DFT results

Crystal, Space group, System, Functional, Ionisation energy [eV], experiment
TiSiO4 (titanium orthosilicate), #65, "(100)-oriented surface, t_film = 12.5 Å", GGA-PBEsol, 7.59, -
In2GaAs2Sb, Imm2, "(010) surface, 13.1 Å film", PBEsol+D3(BJ), 4.52, -
MgSn2O3, #12, "two-dimensional structure, 2 layers thick", r2SCAN+rVV10, 4.83, -
β-Si3N4, P63/m, "(0001) surface, 7.3 Å film", LDA, 6.20, -
AlB3N4, P3m1, "(11-20) surface, 4.1 Å film", HSE, 6.06, -
ordered CdSe0.25Te0.75, #8, "(010)-oriented surface, t_film = 4.6 Å", r2SCAN+D3(BJ), 5.89, -
ordered GaTe0.25Se0.25S0.5, -, two-dimensional structure, r²SCAN, 5.92, -
Bi2Te3 (bismuth telluride), #166, "two-dimensional structure, 1L", HSE06@PBE, 5.61, Bi2Te3 (R-3m): ionisation energy = 5.3 eV (photoemission threshold)